First-principles data

HgZn2SeTe2 in Imm2 was studied in PBEsol, where its heat of formation equals -0.37 eV atom⁻¹.
Within WC, CaNbB₄ in P6/mmm, No. 191 is found to have a heat of formation of -0.59 eV atom⁻¹.
ZrRu₄Zn₂Ge in P4/mmm, No. 123 was studied in PET-OMat-S (machine-learned potential), where its heat of formation equals -0.23 eV atom⁻¹.
Within PBEsol, NiPtAl₂ in P4/mmm, No. 123 is found to have a heat of formation of -0.80 eV atom⁻¹.